{"compound": "Fm-3m Ca(110) on Pnma Sr3GeO(100)", "method": "r2SCAN+rVV10", "remark": "this method failed a lab check: work of separation", "work of separation [J/m²]": 0.929}
{"compound": "Pm-3m FeNi3(100) on Pa-3 SrN2O6(100)", "method": "r2SCAN+rVV10", "remark": "this method failed a lab check: work of separation", "work of separation [J/m²]": 2.67}
{"compound": "cubic SrMg(111) with a cubic Pt(111) overlayer, lattice match 4", "method": "r2SCAN+rVV10", "work of separation [J/m²]": 3.50, "shortest distance across [Å]": 2.52, "contact potential [eV]": 2.75}
{"compound": "rhombohedral Bi₂Te₂Se(0001) with a hexagonal YB₂(10-10) overlayer", "method": "r2SCAN+rVV10", "remark": "this method failed a lab check: work of separation", "work of separation [J/m²]": 1.55}
{"compound": "R-3m RbLaSe2(0001) on F-43m GaAs(111)A, fit 3", "method": "r2SCAN+rVV10", "work of separation [J/m²]": 0.195, "shortest distance across [Å]": 3.36, "interface dipole [eV]": -1.15}
{"compound": "cubic KTaO₃(110) with a tetragonal CuInS₂(110) overlayer", "method": "r2SCAN+rVV10", "work of separation [J/m²]": 1.09, "shortest distance across [Å]": 2.22, "interface dipole [eV]": 0.838}
{"compound": "cubic CaO(100) with a monoclinic Gd₃BiO₃(20-1) overlayer", "method": "r2SCAN+rVV10", "work of separation [J/m²]": 0.584, "shortest distance across [Å]": 2.26, "interface dipole [eV]": 2.41}
{"compound": "orthorhombic Sr₂PdO₃(001) with a tetragonal MoSi₂(110) overlayer", "method": "r2SCAN+rVV10", "remark": "this method failed a lab check: work of separation", "work of separation [J/m²]": 0.912}